Computed values

Cu2 Se6 Te1 (No. 162)
functional: HSE06 hybrid DFT
calculated E_gap: 0.0 eV

Cu4 Ge1 S8 Si1 Zn2 (No. 38)
functional: MS1
calculated E_gap: 1.0 eV

Se2 Si1 (No. 14), -1% strain applied along the [010] axis
functional: DFT-LDA
calculated E_gap: 2.1 eV
experiment: unstrained Se2 Si1 (phase not stated): band gap = 2.4 eV

Br2 Cd1 Cl2 K2 (No. 139)
functional: DFT (PBEsol)
calculated E_gap: 2.8 eV

O8 Sr2 V3 (No. 12)
functional: SCAN+rVV10
calculated E_gap: 0.7 eV

NbMo8 (I4/mmm), +1% biaxial strain in the (001) plane
functional: HSE06 hybrid DFT
calculated E_gap: 0.0 eV

Bi1 O2 Y2 (No. 139), at 5 GPa
functional: DFT-LDA
calculated E_gap: 0.0 eV
experiment: Bi1 O2 Y2 (I4/mmm) at ambient pressure: band gap = 0 eV (a metal, no gap)

Zr2RuGe2 (P4/mbm), +1% uniaxial strain along [110], other dimensions held
functional: HSE06 hybrid DFT
calculated E_gap: 0.0 eV